When As4 Ba4 O3 Zn5 (1 7 0) [C222₁, orthorhombic] is calculated with r2SCAN+rVV10, the ionization potential is 3.57 eV.

We ran r2SCAN on O8 Se1 Si4 [P1, triclinic] and found that its volume is 15.7 Å³ per atom.